Simulation summary

According to PBEsol, Rb₄Se₄Zr in P4̄3m (biaxially strained by -1% in the (110) plane) (remark: doubtful) has a hole mass (harmonic mean over directions) of 4.787 m_e.
At the LDA level, MoS₂Se₂W in P6̄m2 (biaxially strained by +1.5% in the (0001) plane, cell otherwise fixed) shows a hole mass (harmonic mean over directions) of 0.659 m_e.
At the PBE level, Li3CaMnN3 in R-3 (remark: doubtful) shows a hole mass (harmonic mean over directions) of 2.823 m_e.
At the PBE level, CN₄Si₂ in Aea2 (biaxially strained by +3.6% in the (001) plane) (remark: doubtful) shows a hole mass (harmonic mean over directions) of 1.545 m_e.
At the r2SCAN+rVV10 level, BrMoTe₄ in P1̄ (remark: doubtful) shows a hole mass (harmonic mean over directions) of 0.834 m_e.
At the PBE level, Ag2CO3 in C2/m (on the lattice of Na2CO3) shows a hole mass (harmonic mean over directions) of 1.722 m_e.
According to r2SCAN, MgO₂Zn in Cm (biaxially strained by +2% in the (100) plane) has a hole mass (harmonic mean over directions) of 1.179 m_e, an energy relative to the unstrained cell of 5.655 meV/atom and a mean in-plane stress, positive in tension of 3.654 GPa.
At the PBEsol level, Pb2ZrTiO6 in P4/mmm shows a hole mass (harmonic mean over directions) of 0.452 m_e.
According to PBE, CaCN₂ (calcium carbodiimide) in R3̄m (uniaxial strain ε = -1.2% along [112̄0]) has a hole mass (harmonic mean over directions) of 0.869 m_e, an energy relative to the unstrained cell of 0.589 meV/atom and a uniaxial stress, positive in tension of -0.936 GPa.
At the SCAN level, Al₃N₇Sc₃Y in R3m shows a hole mass (harmonic mean over directions) of 0.468 m_e.
At the PBE level, WMoO6 in P4cc (+1% biaxial strain in the (001) plane, other dimensions held) shows a hole mass (harmonic mean over directions) of 4.725 m_e, an energy relative to the unstrained cell of 1.290 meV/atom and a mean in-plane stress, positive in tension of 1.444 GPa.
According to PW91, tetragonal ZrOS in P4/nmm (+1% uniaxial strain along [110]) has a hole mass (harmonic mean over directions) of 0.468 m_e.
At the LDA level, Janus SSeSn in P3m1 shows a hole mass (harmonic mean over directions) of 0.618 m_e, a shear modulus (Hill average) of 21.83 GPa, a Young's modulus (Hill average) of 55.06 GPa, an elastic constant C11 of 121.2 GPa and an elastic constant C12 of 35.64 GPa.
According to PBEsol, AgF₂Li in Cm (uniaxial strain ε = -2.4% along [100]) (remark: doubtful: the differences between the cells may be largely numerical noise or rounding) has a hole mass (harmonic mean over directions) of 5.958 m_e.
At the vdW-DF-C09 level, Sc3In2N5 in R-3m (+1% uniaxial strain along [0001]) shows a hole mass (harmonic mean over directions) of 0.414 m_e.
According to r2SCAN+D3(BJ)-ATM, InN₈Sc₇ in C2/m (biaxially strained by +1% in the (010) plane) has a hole mass (harmonic mean over directions) of 0.414 m_e, an energy relative to the unstrained cell of 3.401 meV/atom and a mean in-plane stress, positive in tension of 4.691 GPa.
According to GLLB-SC, GePtZr in F4̄3m has a hole mass (harmonic mean over directions) of 0.367 m_e.
According to mBJ, O₆PbSrTi₂ in I4mm (remark: doubtful) has a hole mass (harmonic mean over directions) of 1.058 m_e.
At the TASK level, K2CuSb in Cmcm (+2% biaxial strain in the (001) plane) shows a hole mass (harmonic mean over directions) of 1.954 m_e.
At the PBE level, Al₂N₃Y in Cmc2₁ (uniaxial strain ε = +2% along [010]) shows a hole mass (harmonic mean over directions) of 1.428 m_e.
At the r2SCAN level, marcasite iron disulphide in Pnnm shows a hole mass (harmonic mean over directions) of 0.822 m_e.
According to PBE+D3, CO₄Si in C222₁ (uniaxial strain ε = -1.2% along [001]) has a hole mass (harmonic mean over directions) of 1.926 m_e.
At the PBEsol level, InN₄Sc₂Y in I4/mmm (in the unit cell of YSc₂GaN₄) shows a hole mass (harmonic mean over directions) of 0.591 m_e.
At the PBEsol level, Ba₆GeO₁₀Si in I4̄2m (remark: doubtful) shows a hole mass (harmonic mean over directions) of 1.136 m_e.